Crystal & Case & Theory & Result \\
\hline
second saddle point along the reaction path for Ge–O bond rupture by H$_{3}$PO$_{4}$ in water-solvated Ge(OH)$_{3}$-OGe(OH)$_{3}$ (cluster model for GeO$_{2}$) & no further explicit waters, etchant at 1 mol/L, associative path; at this point: Ge-O breaks & B3LYP-D4/C-PCM & Ge-O bond distance (bond to the leaving group) 2.554 Å; absolute value of the imaginary frequency 47 cm⁻¹ \\
Ge(OGeH$_{3}$)$_{2}$(OH)–OGeH$_{3}$ in aqueous solution & starting species, no attack yet on the dash-marked bond & B3LYP-D4/C-PCM & Ge-O bond distance (bond to the leaving group) 1.760 Å \\